{"formula": "MgGeN2", "sg": "P3m1", "xc": "WC", "mean atomic volume [Å³ per atom]": 12.0}
{"formula": "Rb2TaNbO6", "sg": "Fm-3m", "xc": "DFT-PBEsol", "computed minimum direct energy gap [eV]": 1.693}
{"formula": "Au4InSb", "sg": "F-43m", "case": "under an applied pressure of 6 GPa", "xc": "DFT-HSE06", "computed energy gap [eV]": 0.00}
{"formula": "MgZn5O6", "sg": "R3", "case": "-2% biaxial strain in the (0001) plane", "xc": "MACE-MPA-0 (machine-learned potential)", "strain energy per atom [meV per atom]": 6.764, "average in-plane normal stress (+ tensile, − compressive) [GPa]": -4.481}
{"formula": "GeSi3", "sg": "P3m1", "case": "under an applied pressure of 1 GPa", "xc": "B3LYP", "computed energy gap [eV]": 1.67}
{"formula": "W2Ti2Se7Te", "sg": "P3m1", "xc": "DFT-PBE", "average DOS within approximately ±0.4 eV of the Fermi level [states/eV per atom]": 0.374}
{"formula": "Mg2TiSiO6", "sg": "R3", "case": "uniaxial strain ε = -1.2% along [0001]", "xc": "DFT-PBEsol", "strain energy per atom [meV per atom]": 1.242, "uniaxial stress (tension positive) [GPa]": -3.167}
{"formula": "RuO4", "sg": "C2/c", "case": "under an applied pressure of 6 GPa", "xc": "HSE06@PBE", "computed minimum direct energy gap [eV]": 3.492}
{"formula": "SnZrTi2O8", "sg": "Pmm2", "xc": "RPBE", "me* [m_0]": 0.97}
{"formula": "rock-salt InN", "sg": "Fm-3m", "xc": "DFT-PBE", "bulk modulus B [GPa]": 161, "measured": "bulk modulus = 170 GPa (rocksalt)"}
{"formula": "TiNbNi2Si4", "sg": "P2/m", "xc": "DFT-PBE", "calculated density [g cm⁻³]": 5.598, "mean distance to the closest neighbouring atom [Å]": 2.443, "cell parameter a [Å]": 4.476, "b lattice parameter [Å]": 3.488, "c [Å]": 7.040, "interaxial angle β in the conventional cell [degrees]": 90.32}
{"formula": "Pb2CaI6", "sg": "P3m1", "case": "biaxial ε∥ = +1.5%, (0001) plane", "xc": "PBE+D3(BJ)", "cell parameter a [Å]": 4.576, "c [Å]": 20.69, "calculated density [g cm⁻³]": 5.383, "mean distance to the closest neighbouring atom [Å]": 3.210, "shortest center-to-vertex distance in the I coordination polyhedron [Å]": 3.148, "d_max from I to its first coordination shell [Å]": 3.241}
{"formula": "NiCuAl3", "sg": "P-3m1", "case": "cell parameters taken from PtCuAl3", "xc": "DFT-PBE", "mean distance to the closest neighbouring atom [Å]": 2.511, "mean distance between the nickel site and the 11 closest atoms [Å]": 2.648}
{"formula": "GeZrO4", "sg": "P-4m2", "case": "cell parameters taken from HfZrO4", "xc": "PBE0", "computed minimum direct energy gap [eV]": 2.248}
{"formula": "Pb3SrNb2O9", "sg": "P-3m1", "xc": "BLYP", "remark": "doubtful", "harmonic mean of the directional hole effective masses [m_0]": 2.748}
{"formula": "W2Mo2SSe7", "sg": "Pm", "case": "biaxially strained by +4.5% in the (001) plane, cell otherwise fixed", "xc": "HSE06@PBE", "computed minimum direct energy gap [eV]": 1.515}